DFT (r2SCAN) predicts that PbRhPuO6 (P-31c) has a nearest neighbours (Rh–O) of 2.02 Å, a nearest neighbours (Pu–O) of 2.03 Å and a nearest neighbours (Pb–O) of 2.50 Å.
r2SCAN+rVV10 predicts that Rb4TlBr6 (P4/mnc) has a nearest neighbours (Tl–Br) of 2.85 Å and a nearest neighbours (Rb–Br) of 3.40 Å.
DFT (r2SCAN) gives Li3AlAs2 (Ibam) a nearest neighbours (Al–As) of 2.48 Å and a nearest neighbours (Li–As) of 2.59 Å.
r2SCAN+U+rVV10 gives KSrMoCl6 (P-31c) a nearest neighbours (Mo–Cl) of 2.48 Å, a nearest neighbours (Sr–Cl) of 2.89 Å and a nearest neighbours (K–Cl) of 3.08 Å.
DFT (r2SCAN) predicts that CuReF6 (P-1) has a nearest neighbours (Re–F) of 1.93 Å and a nearest neighbours (Cu–F) of 1.96 Å.
r2SCAN+rVV10 gives RbNa2GaP2 (Ibam) a nearest neighbours (Ga–P) of 2.43 Å, a nearest neighbours (Na–P) of 2.77 Å and a nearest neighbours (Rb–Rb) of 3.32 Å.
r2SCAN+rVV10 gives Rb2Ac2ZrS6 (C2/m) a nearest neighbours (Zr–S) of 2.60 Å, a nearest neighbours (Ac–S) of 2.96 Å and a nearest neighbours (Rb–S) of 3.31 Å.
DFT (r2SCAN) predicts that MnCu5Ge2 (P4/mmm) has a nearest neighbours (Cu–Cu) of 2.59 Å, a nearest neighbours (Cu–Ge) of 2.59 Å and a nearest neighbours (Mn–Ge) of 2.61 Å.
r2SCAN+U predicts that CsNiGaF6 (Imma) has a nearest neighbours (Ga–F) of 1.87 Å, a nearest neighbours (Ni–F) of 1.97 Å and a nearest neighbours (Cs–F) of 3.03 Å.
r2SCAN+rVV10 gives Cs2BiInCl6 (P21/c) a nearest neighbours (Bi–Cl) of 2.71 Å, a nearest neighbours (In–Cl) of 2.98 Å and a nearest neighbours (Cs–Cl) of 3.49 Å.
DFT (r2SCAN) gives CsRbGeO3 (C2/m) a nearest neighbours (Ge–O) of 1.72 Å, a nearest neighbours (Rb–O) of 2.83 Å and a nearest neighbours (Cs–O) of 3.02 Å.
DFT (r2SCAN) predicts that YAg2Au8 (C2/m) has a nearest neighbours (Au–Au) of 2.88 Å, a nearest neighbours (Ag–Au) of 2.89 Å and a nearest neighbours (Y–Au) of 2.98 Å.
DFT (r2SCAN) gives HfPd6Sb (P4/mmm) a nearest neighbours (Pd–Pd) of 2.78 Å, a nearest neighbours (Hf–Pd) of 2.79 Å and a nearest neighbours (Pd–Sb) of 2.84 Å.
DFT (r2SCAN) gives Pt5In (Cmmm) a nearest neighbours (Pt–Pt) of 2.78 Å and a nearest neighbours (Pt–In) of 2.81 Å.
DFT (r2SCAN) gives ThSnN (P4/nmm) a nearest neighbours (Th–N) of 2.34 Å and a nearest neighbours (Sn–Sn) of 3.12 Å.
DFT (r2SCAN) predicts that BiSc2RuO8 (Cmmm) has a nearest neighbours (Ru–O) of 1.88 Å, a nearest neighbours (Sc–O) of 2.05 Å and a nearest neighbours (Bi–O) of 2.09 Å.